AgPb (space group Pm-3m) was studied in DFT-PBE, where its DOS near EF (about ±0.2 eV) equals 0.371 states/eV per atom, its mean Fermi velocity ⟨vF⟩ equals 10.78 10⁵ m/s, its polycrystalline shear modulus in the Voigt-Reuss-Hill approximation equals 7.01 GPa, its Young's modulus (Voigt–Reuss–Hill average) equals 20.13 GPa, its C11 equals 56.49 GPa and its C12 equals 51.07 GPa.
Within DFT-PBE, substitutional Ni on the Fe site (4-fold site) in tetragonal Ag₃Co₃Fe₂ (space group P4mm, tetragonal) (x_Ni = 25%) is found to have a DOS near EF (about ±0.4 eV) of 0.833 states/eV per atom, a spin polarization near EF of -59.25 %, a total magnetization of the cell of 18.61 Bohr magnetons and a highest spin magnetic moment among all atomic sites of 2.818 Bohr magnetons.
GeBiSbTe4 (space group R3m) was studied in DFT (LDA) (remark: without LO-TO splitting), where its maximum zone-center phonon frequency (no LO-TO splitting) equals 174 cm⁻¹.
Within rev-vdW-DF2, monoclinic BiAs (space group C2/m, monoclinic) is found to have a DOS near EF (about ±0.4 eV) of 0.231 states/eV per atom.